Calculated properties

As2Cs5Pt (space group P63/mmc) by r2SCAN+rVV10 → average QTAIM atomic volume of Cs 40.0 Å³, average QTAIM atomic volume of Pt 33.7 Å³, average QTAIM atomic volume of As 43.8 Å³
Ru2ScTa (space group P4/mmm) by DFT (r2SCAN) → average QTAIM atomic volume of Sc 9.9 Å³, average QTAIM atomic volume of Ta 13.2 Å³, average QTAIM atomic volume of Ru 20.5 Å³
Mo2B3 (space group Cmcm) by DFT (r2SCAN) → average QTAIM atomic volume of Mo 12.0 Å³, average QTAIM atomic volume of B 7.6 Å³
La6Ni3Sn14 (space group Pmm2) by DFT (r2SCAN) → average QTAIM atomic volume of La 23.8 Å³, average QTAIM atomic volume of Ni 16.4 Å³, average QTAIM atomic volume of Sn 28.6 Å³
Al2AuMg3Y3 (space group P-62m) by DFT (r2SCAN) → average QTAIM atomic volume of Y 18.5 Å³, average QTAIM atomic volume of Mg 8.2 Å³, average QTAIM atomic volume of Au 46.4 Å³, average QTAIM atomic volume of Al 41.6 Å³
AgAl2CoIr2Ti2 (space group P-4m2) by DFT (r2SCAN) → average QTAIM atomic volume of Ti 9.2 Å³, average QTAIM atomic volume of Co 14.5 Å³, average QTAIM atomic volume of Ir 26.0 Å³, average QTAIM atomic volume of Ag 17.6 Å³, average QTAIM atomic volume of Al 6.2 Å³
Ag3CaY2 (space group P-3m1) by DFT (r2SCAN) → average QTAIM atomic volume of Ca 14.3 Å³, average QTAIM atomic volume of Y 17.6 Å³, average QTAIM atomic volume of Ag 31.6 Å³
F7RbVZr (space group Cmcm) by r2SCAN+U → average QTAIM atomic volume of Rb 26.3 Å³, average QTAIM atomic volume of Zr 9.5 Å³, average QTAIM atomic volume of V 10.3 Å³, average QTAIM atomic volume of F 15.0 Å³